| formula | symmetry | case | functional | remark | result |
|---|---|---|---|---|---|
| CuPdAg4 | Pmmm, No. 47 | - | EAM (force field) | without LO-TO splitting | maximum zone-center phonon frequency (no LO-TO splitting) 191 cm⁻¹ |
| MgAg2Al2 | C2/m, No. 12 | +2.4% (001) biaxial strain | HSE06 | without LO-TO splitting | maximum zone-center phonon frequency (no LO-TO splitting) 296 cm⁻¹ |
| In5GaP4Sb2 | C222, No. 21 | +1% strain applied along the [010] axis | MACE-MPA-0 (machine-learned potential) | - | frequency of the lowest Γ-point optical mode (negative values denote imaginary frequencies) 45.77 cm⁻¹ |
| ScInGaAl | Pmmm, No. 47 | - | MS-PBEl | doubtful | mean Fermi speed 6.133 10⁵ m/s |
| Ni2CuAl | Fm-3m, No. 225 | - | EAM (force field) | - | compression modulus 94 GPa |
| MgTiRhTl | F-43m, No. 216 | - | LDA | - | computed energy gap 0.52 eV |
| YZn2Al3 | P6/mmm, No. 191 | - | r2SCAN+SOC | - | formation energy from the elements -0.29 eV/atom |
| V2MoO8 | Cmm2, No. 35 | - | AM05 | - | computed energy gap 0.88 eV |
| LiScAuAl | F-43m, No. 216 | - | LDA | - | formation energy from the elements -0.75 eV/atom |
| VRu2Zn | P4/mmm, No. 123 | -0.5% strain applied along the [110] axis | r2SCAN | - | frequency of the lowest Γ-point optical mode (negative values denote imaginary frequencies) 83.79 cm⁻¹ |
| SiGe4C | P3m1, No. 156 | at 6 GPa | HSE06 | without LO-TO splitting | maximum zone-center phonon frequency (no LO-TO splitting) 690 cm⁻¹ |
| WO3 | P-42_1m, No. 113 | -0.75% (001) biaxial strain | B3LYP | - | frequency of the lowest Γ-point optical mode (negative values denote imaginary frequencies) -26.91 cm⁻¹ |
| NbCu3 | P63/mmc | - | HSE06 | doubtful: it includes the strain energy of another functional's geometry | formation energy from the elements 0.25 eV/atom |
| MgZnO2 | P4/mmm | -3% uniaxial strain along [110] | r2SCAN | - | avg. transverse strain εT 1.021 % |
| Cu2AuZn3 | P4/mmm, No. 123 | - | HSE06 | - | compression modulus 113 GPa |
| CuHg2GaS4 | I-42m | - | HSE06 | - | atomic volume 22.3 Å^3/atom |
| SiN2 | Pa-3 | -2.4% biaxial strain in the (001) plane | PBE0 | - | computed minimum vertical band gap 8.108 eV |
| PtCuAl | P-3m1 | - | r2SCAN+SOC | - | density of states within about 0.2 eV of the Fermi energy 0.303 states/eV per atom |
| Ca6ZrSe8 | Fm-3m, No. 225 | at 2 GPa | r2SCAN | - | static dielectric constant ε0 11.8 |
| MgZrZn | P4/nmm, No. 129 | (001) plane strained biaxially by +3.6%, remaining dimensions unchanged | HSE06 | - | computed energy gap 0.00 eV |
| AlIn3N2PAs | P1, No. 1 | -3% strain applied along the [001] axis | r2SCAN+D3(BJ)-ATM | - | atomic volume 18.6 Å^3/atom |
| Sb3AlN3P | P3m1, No. 156 | - | MACE-MPA-0 (machine-learned potential) | doubtful: it relaxed to a cell whose proportions differ from the given one's by over 8%; without LO-TO splitting | maximum zone-center phonon frequency (no LO-TO splitting) 568 cm⁻¹ |
| Zn2HfO4 | Cmmm, No. 65 | - | PBEsol | - | relative permittivity εr (electronic contribution, averaged over directions) 4.659; n_avg (long-wavelength limit, mean over directions) 2.158 |
| Ca2Cu2AsSb | P-6m2, No. 187 | - | r2SCAN | doubtful | frequency of the lowest Γ-point optical mode (negative values denote imaginary frequencies) 64.68 cm⁻¹ |